First-principles data

Crystal; Symmetry; Method; Mean density of states in a window of roughly ±0.2 eV centred on EF [states/eV per atom]
Li6CSe; No. 187; PBE+D3(BJ); 0.096